Calculated properties

We ran HSE06 on interstitial hydrogen close to the interface of a HfO₂/SiO₂ bilayer on (001)-oriented Si₀.₇₅Ge₀.₂₅ biaxially strained to the Si lattice constant (0.5 Å from interface 4 on the Si₀.₇₅Ge₀.₂₅ side, bottom Si₀.₇₅Ge₀.₂₅(001) surface in contact with SiO₂, bound to 1 Si in the +1 charge state and 1 Si in the -1 state) (remark: one site in one model; this method missed its lab check) and found that its U_eff = E(q+1) + E(q−1) − 2E(q) at q = 0 is -0.42 eV.
When a C atom (bonded to H, 2 C and Pt; one of 3 alike) of intact adsorbed Pt(MeCp)Me3 on clean amorphous InGaZnO₄ surface (coverage = 0.86/nm2) is calculated with HSE06 ΔSCF on r²SCAN+rVV10 geometries (remark: not checked against measurements; one small patch, and a learned potential made the glass), the core-level C 1s binding-energy shift (relative to C bonded to H, 2 C and Pt in gaseous Pt(MeCp)Me3, 1.42, 1.43 and 2.33 Å from its heavy neighbours) is 0.78 eV.
When a phosphorus dopant on an oxygen site in α-Al₂O₃ (charge state +5, off-site P (interstitial–vacancy-like), free-carrier scattering neglected, defect concentration 1×10²⁰ cm⁻³, directionally averaged) is calculated with HSE06 (partly with r²SCAN force constants) + T-matrix and Boltzmann transport (remark: the same calculation in r2SCAN missed its lab check on dopants that give free carriers; the defect's scattering is probably a little low), the lattice thermal conductivity κ_L at 200 K is 34.6 W/m·K, the lattice thermal conductivity κ_L at 400 K is 17.7 W/m·K and the lattice thermal conductivity κ_L at 600 K is 12.8 W/m·K.
We ran ωB97M-V/SMD//B3LYP-D4 on wet-chemical oxidation of the Ge-H bond in GeF₃-H with an aqueous H₂O₂ solution (extra explicit H2O: 3, etchant: 1 mol/L, reaction type: multistep oxidation) (remark: this method missed its lab check) and found that its ΔE_elec of the reactant complex vs. separated reactants is -12.5 kJ mol⁻¹, its electronic energy of the first transition state relative to the separated reactants (2 Ge-O bonds form) is 3.4 kJ/mol, its electronic energy of formation of the first intermediate (adduct) from the isolated reactants is -49.4 kJ mol⁻¹, its electronic energy of TS2 (H transfer) relative to the separated reactants is -24.4 kJ mol⁻¹, its E_el(INT2, adduct) − E_el(separated reactants) is -24.8 kJ mol⁻¹ and its electronic energy ΔE of the product complex referenced to the free reactants is -448.0 kJ mol⁻¹.
We ran LAK on r²SCAN geometries on an O atom (bonded to 2 In and 1 Ga; 3.80 Å from the defect) at an O vacancy (charge 0; the missing O was bonded to 3 In and 1 Zn; nearest metals In at 1.7 Å, In at 2.1 Å, Zn at 2.4 Å, In at 2.7 Å and Zn at 3.1 Å) in amorphous indium gallium zinc oxide with an atomic ratio of In:Ga:Zn = 4:2:3 (remark: such values missed their lab check; a learned potential made the glass; it may ionize in a larger cell) and found that its NQCC C_Q for ¹⁷O is 4.77 MHz.
When TiCl₄ on clean Ru(101̄0) (not dissociated, surface concentration 1.09E14 cm-2) is calculated with vdW-DF2 (remark: the same calculation in r2SCAN+rVV10 missed its lab check), the E_ads (negative for stable adsorption) is -2.62 eV.
When a carbon dopant on a nitrogen site in wurtzite AlN (total magnetization (μB): 1 for q = +4, 0 for q = +3) is calculated with HISS (remark: it has rearranged away from the named sites; one charge is never the lowest (negative U); an unsure charge correction; this method missed its lab check), the E(4+/3+) - E_VBM is 0.94 eV and the E_CBM - E(4+/3+) is 5.68 eV.
We ran HSE06 on Sn on Ga's site with added H near the interface of amorphous SiO2 on amorphous InGaZnO4 (2.6 Å into the amorphous InGaZnO4 from interface 1) (remark: one site in one model; not checked against measurements) and found that its E_bind of H (isolated-atom reference, positive = stable against loss of the atom), E_F at the amorphous InGaZnO₄ VBM is 5.17 eV, its dissociation energy for release of a free H atom, E_F at midgap of a-InGaZnO₄ is 3.86 eV and its E_b(H) at E_F = E_C of a-InGaZnO₄ (vs. free H atom, E_b > 0 means bound) is 2.55 eV.
When the vacancy-oxygen pair (V_{Si}–O_{C}) in 4H-SiC [P6₃mc] (4H polytype, charge -2, on the Si site with 4 C at 1.88 to 1.89 Å and the C site with 4 Si at 1.88 to 1.90 Å, atom: C with 3 Si at 1.77 to 1.78 Å, 2.1 Å from the defect) is calculated with r²SCAN ΔSCF (remark: such values missed their lab check), the C 1s BE shift referenced to the same crystallographic site in the pristine host is -2.67 eV, the C 1s core-level shift with respect to the site-averaged pristine bulk value is -2.70 eV, the C 1s BE shift due to initial-state effects, relative to the same lattice site in the pristine bulk is -2.50 eV and the final-state contribution to the C 1s core-level shift relative to the same site in the perfect crystal is -0.17 eV.
When the (032)-twin boundary in the C54 form of TiSi₂ (axes ordered a < b < c) is calculated with RPBE (remark: not checked against measurements), the grain-boundary energy, γ_GB is 1.105 J/m2.
We ran RPBE on a single Rh adatom on bare CoSi2(111), ending in a Si-Co-Si trilayer (surface reaction allowed) (remark: the same calculation in r2SCAN+rVV10 missed its lab check; it reacts with the surface, and a lower structure may well be missing) and found that its adatom binding energy E_b, free-atom reference (positive = bound) is 5.85 eV.
We ran optB88-vdW//rev-vdW-DF2 on Al(CH3CH(CH2)CH3)Cp adsorbed on Al/Rh-terminated RhAl(110) (remark: the same calculation in rev-vdW-DF2 missed its lab check) and found that its formation energy E_f with respect to solid aluminum and gaseous CH₄ and H₂ is 5.77 eV.